* SiH3Cl adsorbed on the Si-terminated NbSi2(10-12) surface pre-covered by 9.1 Cl nm⁻², 1.53 nm² cell: rev-vdW-DF2 (remark: the surface itself rearranges; the layer rearranges into a lower form than its reference; an adsorbed state may be short-lived; the layer has a lower arrangement that the search missed; the search may have missed a lower arrangement of the layer; may include a further rebuilding of the surface) Si–H bond length in the adsorbate 1.49 angstrom, Si–Cl bond length in the adsorbate 2.08 angstrom
* SiH4 adsorbed on Si-terminated C54-TiSi2(111) precovered with 3.9 (Cp) per nm², 1.82 nm² cell: rev-vdW-DF2 (remark: the layer has a lower arrangement that the search missed) Si–H bond length in the adsorbate 1.49 angstrom